DFT results

Mg3Zn3S4Te2 in P3m1 | AM05 | formation energy: -0.80 eV/atom